First-principles data

## amorphous In-Ga-Zn oxide (In:Ga:Zn = 1:1:4), O atom (bonded to 1 In and 3 Zn; 3.14 Å from the defect) at interstitial H (charge +1; as a hydroxyl; nearest metals Zn at 2.4 Å, Ga at 2.5 Å, Zn at 2.7 Å, Zn at 2.7 Å and Zn at 2.7 Å)
r2SCAN results
remark: such values missed their lab check; a learned potential made the glass; includes a lasting rearrangement of the glass
NQCC C_Q for ¹⁷O: 2.00 MHz
quadrupolar asymmetry parameter ηQ: 0.67

## amorphous-phase InGaZnO4, O atom (bonded to 2 In, 1 Ga and 1 Zn; 3.33 Å from the defect) at an O vacancy (charge +2; the missing O was bonded to 3 In and 1 Ga; nearest metals In at 2.2 Å, Ga at 2.4 Å, In at 2.4 Å, In at 2.6 Å and Ga at 3.4 Å)
r2SCAN results
remark: not checked against measurements; a learned potential made the glass; without the cell's charged background, about 0.2 eV higher per unit of positive charge; with the core hole its sign may differ
initial-state contribution to the O 1s binding energy shift from the average over O atoms in the defect-free film: 0.65 eV
initial-state contribution to the O 1s binding energy shift, referenced to the same atom with no defect present: -0.04 eV

## Ru(0001) (clean surface), Ru atom (bonded to 7 C, and to 2 Ru of the surface) of intact adsorbed tricarbonyl(1,3-cyclohexadiene)ruthenium, adsorbed at a surface density of 0.99 × 10¹⁴ per cm²
r2SCAN ΔSCF on r2SCAN+rVV10 geometries results
remark: its lab check passed, but had no case like this; at best metastable, as a reacted form is lower; less sure for a transition metal in a compound
Ru 3d5/2 core-level binding energy relative to EF (calibrated against one experimental peak): 280.60 eV
ΔBE(Ru 3d5/2) vs. the substrate peak: 0.61 eV
ΔBE_initial(Ru 3d5/2) vs. substrate peak: 0.09 eV
core-hole screening contribution to the Ru 3d5/2 BE shift relative to the substrate signal: 0.52 eV

## monoclinic ZrO2 (P21/c), vacancy of O, charge -1, spin 1/2, on the O site with 4 Zr at a mean 2.21 Å, about C1 symmetry, nucleus: O with 3 Zr at 2.05 to 2.14 Å, 5.2 Å from the atom with the most spin
HSE06 results
net p-electron spin within the atom's projector augmented-wave sphere: 0.002 electrons